DFT results

rev-vdW-DF2 run on SbI2 [#12] finished: ⟨d⟩ from the Sb site to its 3 NNs = 3.049 Å